Calculated properties

Sr2SnTiO6 in Pmm2 by rSCAN => calculated min. direct gap 3.144 eV